{"compound": "Sr2PdNi3Ge4", "space_group": "#21", "system": "aluminum substitutional on germanium (site 1 of 3), 1 in 12", "method": "PBEsol", "substitution energy E_sub [eV]": 0.13}